Calculations on hexagonal TiCu2 (P6/mmm) with r²SCAN, from the Fermi surface yield a mean plasma frequency in r2SCAN of 5.19 eV.
With PBEsol, we obtain for cubic Ta6AlSn (Pm-3) a formation energy of -0.09 eV/atom.
Calculations on rhombohedral Mg3ZnSi3As6Se (R3) with r²SCANh, of the electrons alone, at long wavelengths yield a birefringence of 0.026 and a refractive index of 2.831.
With HSE06, we obtain for GdLu3O6 (Pm) a computed least direct gap of 5.34 eV and a computed band gap with spin-orbit coupling of 5.24 eV.